Simulation summary

## TiN(111), with a full layer of O in the places of the next N, and H on one O in three versus amorphous SiO2 with 4.1 OH per nm², initial uptake of dichlorobis(cyclopentadienyl)hafnium with no inhibitor, precursor at 10 Pa
transition-state theory on optB88-vdW//r2SCAN+rVV10 (no better than guessing on published processes) results
remark: r2SCAN+rVV10 missed its lab check on sticking probabilities; first steps on ideal surfaces, not a film's selectivity; one patch of a glass that a learned potential made; the limits are for a further step that takes 1 s or no time; the reference surface relaxed to a lower form; the slab has a lower form; this approach missed its lab check on selectivity; uptake on SiO2 may be too low; uptake on oxidised TiN may be too low
lower end of the estimated range of log10 of the oxidised TiN versus SiO₂ uptake-rate ratio at 150 °C: -10.2
upper limit of the common logarithm of the ratio of the uptake rate on oxidized TiN to that on SiO₂ at 150 °C: -9.1